{"compound": "rutile-structured TiO₂ with Ti-site co-substitution of 3 V and 1 Li per 16-f.u. supercell", "system": "lowest-energy configuration found, relaxed to zero stress, space group P1, ideal rutile axes with a ≤ b, single domain at 0 K and constant strain", "method": "r²SCAN+rVV10 with PBEsol's Born charges and ε∞", "remark": "this method missed its lab check; functionals disagree on whether it's polar; the cell is polar, so this may be a frozen ferroelectric's response; undoped rutile TiO2 comes out much too soft", "differential permittivity along c averaged over fields from −1 to +1 MV/cm": 182, "P(1 MV/cm) − P(0) along c in the stiffer sense [μC cm⁻²]": 12.19, "charged energy density at 1 MV/cm along c, in the less polarisable sense [J/cm³]": 5.60, "polarization change ΔP from 0 to 1 MV/cm along the softer of the ±c directions [μC cm⁻²]": 19.81, "c-axis energy storage density (ESD) at 1 MV/cm for the softer polarity [J/cm³]": 10.19}
{"compound": "Sn-substituted perovskite SrHfO₃ (2 Sn on Hf sites per 8 formula units)", "system": "single SQS cell clamped at its stress-free shape and volume, P21/m space group, pseudocubic setting with a ≤ b ≤ c, one domain, T = 0 K", "method": "DFT-LDA", "remark": "not checked against measurements", "effective k value along a over ±1 MV/cm": 25.4, "a-axis polarisation induced by a field of 1 MV/cm [μC cm⁻²]": 2.16, "energy storage density at 1 MV/cm along the a axis [J/cm³]": 1.08}
{"compound": "Pb-substituted perovskite SrTiO₃ (6 Pb on Sr sites per 8 formula units)", "system": "single SQS cell clamped at its stress-free shape and volume, P4mm space group, pseudocubic setting with a ≤ b ≤ c, one domain, T = 0 K", "method": "DFT-LDA", "remark": "the same calculation in r2SCAN+rVV10 missed its lab check; the cell is polar, so this may be a frozen ferroelectric's response; omits the quantum motion that keeps real SrTiO3 non-polar", "ΔD/(ε_0 ΔE) along b between E = ±1 MV/cm": 233, "induced polarisation along the b axis at 1 MV/cm [μC cm⁻²]": 20.51, "charged energy density for a b-axis field of 1 MV/cm [J/cm³]": 9.46}
{"compound": "La/Li-substituted SrZrO₃ in the perovskite structure (1 Sr-site La and 1 Sr-site Li per 8 f.u.)", "system": "minimum-energy configuration among those sampled, fully optimized, Pm symmetry, a ≤ b ≤ c in pseudocubic notation, monodomain, clamped-cell response at 0 K", "method": "DFT (PBEsol)", "remark": "not checked against measurements; the cell is polar, so this may be a frozen ferroelectric's response", "effective k value along a over ±1 MV/cm": 42.0, "polarization change ΔP along a under 1 MV/cm applied in the dielectrically stiffer sense [μC cm⁻²]": 3.53, "dielectric energy density under 1 MV/cm applied in the less polarizable sense along a [J/cm³]": 1.75, "ΔP_a at E = 1 MV/cm (softer polarity) [μC cm⁻²]": 3.72, "dielectric energy density under 1 MV/cm applied in the more polarizable sense along a [J/cm³]": 1.87}
{"compound": "Ba-alloyed rock-salt SrO containing 8 Ba in place of Sr per 16 formula units", "system": "monodomain at 0 K and constant strain, one unstressed quasi-random configuration, SG P1, pseudocubic lattice parameters a ≤ b ≤ c", "method": "DFT-LDA", "remark": "not checked against measurements; the cell is polar, so this may be a frozen ferroelectric's response", "differential permittivity along c averaged over fields from −1 to +1 MV/cm": 64.4, "P(1 MV/cm) − P(0) along c in the stiffer sense [μC cm⁻²]": 5.17, "charged energy density at 1 MV/cm along c, in the less polarisable sense [J/cm³]": 2.25, "polarization change ΔP from 0 to 1 MV/cm along the softer of the ±c directions [μC cm⁻²]": 6.07, "c-axis energy storage density (ESD) at 1 MV/cm for the softer polarity [J/cm³]": 2.75}